DFT results

Q: What does ωB97M-V/C-PCM//B3LYP-D4 with no outer waters give for the formation of [Ge(C2H3O2)(OH)4]⁻ and H2O from [Ge(OH)5]⁻ and C2H4O2 in aqueous media (ligand, in any protonation state: acetate) (remark: not checked against measurements, and ωB97M-V/SMD's mean absolute error on binding constants is 8.1 log units)?
A: The log K at 25 °C is 6.2.

Q: What does DLPNO-CCSD(T)/CBS//B3LYP-D4 plus ωB97M-V/SMD solvation with no outer waters give for the ligand exchange [WO2(OH)2(H2O)2] + C3H4O4 → [WO2(C3H3O4)(OH)(H2O)] + 2 H2O in water (ligand, in any protonation state: malonate) (remark: not checked against measurements, and ωB97M-V/SMD's mean absolute error on binding constants is 8.1 log units)?
A: The log K at 25 °C is 1.7.

Q: What does PBE0-D3(BJ)/SMD//B3LYP-D4 with 12 explicit outer waters give for the aqueous equilibrium [TaO(OH)3(H2O)2] + H3PO4 ⇌ [Ta(HPO4)(OH)3(H2O)2] + H2O (ligand, in any protonation state: phosphate) (remark: not checked against measurements, and ωB97M-V/SMD's mean absolute error on binding constants is 1.8 log units)?
A: The log K at 25 °C is 5.8.

Q: What does r2SCAN-D4/SMD//B3LYP-D4 with no outer waters give for the formation of [Sn(HO2)2(OH)2(H2O)2] and H2O from [Sn(HO2)(OH)3(H2O)2] and H2O2 in aqueous solution (ligand, in any protonation state: peroxide) (remark: not checked against measurements, and ωB97M-V/SMD's mean absolute error on binding constants is 8.1 log units)?
A: The log K at 25 °C is -1.0.

Task: estimate the r2SCAN-D4/SMD//B3LYP-D4 with 12 explicit outer waters result for the conversion of [Zr(OH)2(H2O)6]²⁺ to [Zr(C4H4O6)(H2O)6]²⁺ in water with uptake of one C4H6O6 and loss of 2 H2O (ligand, in any protonation state: L-tartrate) (remark: not checked against measurements, and ωB97M-V/SMD's mean absolute error on binding constants is 1.8 log units).
Answer: log K at 25 °C 8.4

Q: What does LC-ωPBE-D3(BJ)/SMD//B3LYP-D4 with no outer waters give for the association equilibrium [WO3F(OH)]²⁻ + HF ⇄ [WO2F2(OH)2]²⁻ in aqueous medium (remark: not checked against measurements, and ωB97M-V/SMD's mean absolute error on binding constants is 8.1 log units)?
A: The log K at 25 °C is 8.9.

Task: estimate the ωB97M-V/SMD//B3LYP-D4 with 12 explicit outer waters plus a DLPNO-CCSD(T) correction found without them result for the complexation reaction [Si(OH)4] + C2H2O4 → [Si(C2HO4)(OH)3(H2O)] in water (ligand, in any protonation state: oxalate) (remark: not checked against measurements, and ωB97M-V/SMD's mean absolute error on binding constants is 1.8 log units).
Answer: log K at 25 °C -6.7

Task: estimate the r2SCAN-D4/SMD//B3LYP-D4 with 12 explicit outer waters result for the formation of [SbF5(OH)]⁻ and H2O from [SbF4(OH)2]⁻ and HF in aqueous media (remark: not checked against measurements, and ωB97M-V/SMD's mean absolute error on binding constants is 1.8 log units).
Answer: log K at 25 °C -1.3

Task: estimate the PBE0-D3(BJ)/SMD//B3LYP-D4 with no outer waters result for [TiO(H2O)5]^2+ + HF <=> [TiF(OH)(H2O)4]^2+ + H2O (aqueous) (remark: not checked against measurements, and ωB97M-V/SMD's mean absolute error on binding constants is 8.1 log units).
Answer: log K at 25 °C 4.3

Q: What does ωB97M-V/SMD//B3LYP-D4 with 12 explicit outer waters give for the aqueous equilibrium [Zr(HPO4)(OH)2(H2O)3] + H3PO4 + H2O ⇌ [Zr(HPO4)(H2PO4)(OH)(H2O)5] (ligand, in any protonation state: phosphate) (remark: not checked against measurements, and ωB97M-V/SMD's mean absolute error on binding constants is 1.8 log units)?
A: The log K at 25 °C is 6.5 and the standard molar Gibbs energy of reaction at 25 °C is -37.4 kJ/mol.

Task: estimate the ωB97M-V/SMD//B3LYP-D4 with 12 explicit outer waters result for the aqueous equilibrium [Sn(OH)6]²⁻ + H4SiO4 ⇌ [Sn(H3SiO4)(OH)5]²⁻ + H2O (ligand, in any protonation state: silicate) (remark: not checked against measurements, and ωB97M-V/SMD's mean absolute error on binding constants is 1.8 log units).
Answer: log K at 25 °C 4.7 and standard molar Gibbs energy of reaction at 25 °C -26.7 kJ/mol

Q: What does ωB97M-V/C-PCM//B3LYP-D4 with no outer waters give for the aqueous equilibrium [AsO2(OH)2]⁻ + C3H4O4 ⇌ [As(C3H2O4)(OH)4]⁻ (ligand, in any protonation state: malonate) (remark: not checked against measurements, and ωB97M-V/SMD's mean absolute error on binding constants is 8.1 log units)?
A: The log K at 25 °C is -0.9.

Q: What does r2SCAN-D4/SMD//B3LYP-D4 with no outer waters and a literature proton hydration energy give for the reaction of [TiCl3(OH)(H2O)2] with H⁺ and Cl⁻ in water to give [TiCl4(H2O)2] and H2O (remark: not checked against measurements, and ωB97M-V/SMD's mean absolute error on binding constants is 8.1 log units)?
A: The log K at 25 °C is 1.7.

Task: estimate the PBE0-D3(BJ)/SMD//B3LYP-D4 with no outer waters and a literature proton hydration energy result for the addition of H⁺ and H2NSO3⁻ to [TaO(OH)3(H2O)2](aq) with loss of H2O to produce [Ta(H2NSO3)(OH)4(H2O)](aq) (ligand, in any protonation state: sulfamate) (remark: not checked against measurements, and ωB97M-V/SMD's mean absolute error on binding constants is 8.1 log units).
Answer: log K at 25 °C 5.2

Q: What does LC-ωPBE-D3(BJ)/SMD//B3LYP-D4 with no outer waters give for the formation of [BF3(OH)]⁻ and H2O from [BF2(OH)2]⁻ and HF in aqueous media (remark: not checked against measurements, and ωB97M-V/SMD's mean absolute error on binding constants is 8.1 log units)?
A: The log K at 25 °C is 8.6.

Task: estimate the ωB97M-V/SMD//B3LYP-D4 with 12 explicit outer waters result for the formation of [MoO2(C2H5O2)(OH)(H2O)] and H2O from [MoO2(OH)2(H2O)] and C2H6O2 in aqueous solution (ligand, in any protonation state: ethylene glycol) (remark: not checked against measurements, and ωB97M-V/SMD's mean absolute error on binding constants is 1.8 log units).
Answer: log K at 25 °C 5.6 and standard molar Gibbs energy of reaction at 25 °C -32.1 kJ/mol

Q: What does PBE0-D3(BJ)/SMD//B3LYP-D4 with no outer waters give for the aqueous equilibrium [TaO(OH)3(H2O)2] + C2H6O2 ⇌ [Ta(C2H4O2)(OH)3(H2O)] + 2 H2O (ligand, in any protonation state: ethylene glycol) (remark: not checked against measurements, and ωB97M-V/SMD's mean absolute error on binding constants is 8.1 log units)?
A: The log K at 25 °C is 5.2.

Q: What does ωB97M-V/SMD//B3LYP-D4 with 12 explicit outer waters plus a DLPNO-CCSD(T) correction found without them give for the aqueous equilibrium [Ge(OH)5]⁻ + HF ⇌ [GeF(OH)4]⁻ + H2O (remark: not checked against measurements, and ωB97M-V/SMD's mean absolute error on binding constants is 1.8 log units)?
A: The log K at 25 °C is 5.4.

Q: What does LC-ωPBE-D3(BJ)/SMD//B3LYP-D4 with no outer waters give for [TiO(H2O)5]^2+ + C2H5NO2 <=> [TiO(C2H5NO2)(H2O)4]^2+ + H2O (aqueous) (ligand, in any protonation state: glycinate) (remark: not checked against measurements, and ωB97M-V/SMD's mean absolute error on binding constants is 8.1 log units)?
A: The log K at 25 °C is 4.5.

Task: estimate the LC-ωPBE-D3(BJ)/SMD//B3LYP-D4 with no outer waters result for the ligand exchange [Ti(OH)4(H2O)2] + C4H6O5 → [Ti(C4H3O5)(OH)(H2O)2] + 3 H2O in water (ligand, in any protonation state: L-malate) (remark: not checked against measurements, and ωB97M-V/SMD's mean absolute error on binding constants is 8.1 log units).
Answer: log K at 25 °C 12.5

Task: estimate the ωB97M-V/SMD//B3LYP-D4 with no outer waters and a literature proton hydration energy result for aqueous-phase ligand substitution ([Ge(OH)5]⁻ + Cl⁻ + H⁺ ⇄ [GeCl(OH)4]⁻ + H2O) (remark: not checked against measurements, and ωB97M-V/SMD's mean absolute error on binding constants is 8.1 log units).
Answer: log K at 25 °C 10.2 and standard molar Gibbs energy of reaction at 25 °C -58.5 kJ/mol

Task: estimate the ωB97M-V/SMD//B3LYP-D4 with no outer waters result for the aqueous equilibrium [WO4]²⁻ + C2H2O4 ⇌ [WO2(C2O4)(OH)2]²⁻ (ligand, in any protonation state: oxalate) (remark: not checked against measurements, and ωB97M-V/SMD's mean absolute error on binding constants is 8.1 log units).
Answer: log K at 25 °C 15.9 and standard molar Gibbs energy of reaction at 25 °C -90.7 kJ/mol

Q: What does r2SCAN-D4/SMD//B3LYP-D4 with no outer waters give for the formation of [Zr(C2H3O2)(OH)3(H2O)2] and H2O from [Zr(OH)4(H2O)2] and C2H4O2 in aqueous solution (ligand, in any protonation state: acetate) (remark: not checked against measurements, and ωB97M-V/SMD's mean absolute error on binding constants is 8.1 log units)?
A: The log K at 25 °C is 5.4.

Q: What does r2SCAN-D4/SMD//B3LYP-D4 with no outer waters give for the formation of [Hf(C2H3O2)(OH)3(H2O)2] and H2O from [Hf(OH)4(H2O)2] and C2H4O2 in aqueous solution (ligand, in any protonation state: acetate) (remark: not checked against measurements, and ωB97M-V/SMD's mean absolute error on binding constants is 8.1 log units)?
A: The log K at 25 °C is 5.8.